{"compound": "CH2CO adsorbed on Si-terminated CoSi2(111)", "method": "rev-vdW-DF2", "remark": "this method missed its lab check", "E_ads (negative if bound) [eV]": -1.72, "formation energy w.r.t. CH₄(g) + H₂O(g) + H₂(g) [eV]": 2.15}
{"compound": "molybdenum mononitride", "space_group": "Pnma, #62", "system": "Ag diffusing by the vacancy mechanism, Mo-site substitution plus Mo vacancy, b < c < a cell convention", "method": "r²SCAN", "remark": "this method missed its lab check; the perfect host can distort, which makes this less sure; a structure wasn't relaxed in its final electronic state", "activation energy of diffusion at a fixed vacancy concentration [eV]": 2.28}
{"compound": "wurtzite GaN co-doped with Zn (16.7% of cation sites) and Ge (16.7% of cation sites)", "system": "zero stress, one Ga₃₂Zn₈Ge₈N₄₈ special quasirandom structure (SQS)", "method": "HSE", "remark": "not checked against measurements", "a lattice parameter [Å]": 3.190, "lattice constant c [Å]": 5.187}
{"compound": "clean GaAs(001)-β2(2×4)", "system": "neutral Si atom on Ga's site, 2.55 nm² cell", "method": "r2SCAN+rVV10", "remark": "this method missed its lab check; includes a rearrangement of the surface; the reference has a trapped carrier, so it depends on that one's depth", "energy change on moving the atom from the sixth to the fourth layer [eV]": -0.23}